{"compound": "cubic indium arsenide InAs", "space_group": "F-43m", "system": "Mg on In's site at the intrinsic stacking fault on (111), charge state -1", "method": "r2SCAN (VASP)", "Bader charge of Mg (on the site nearest the fault plane) [e]": 1.5, "shortest Mg-As distance (on the site nearest the fault plane) [Å]": 2.601, "displacement of Mg off its site (on the site nearest the fault plane) [Å]": 0.01, "Bader charge of Mg (far from the fault) [e]": 1.5, "shortest Mg-As distance (far from the fault) [Å]": 2.597, "displacement of Mg off its site (far from the fault) [Å]": 0.00}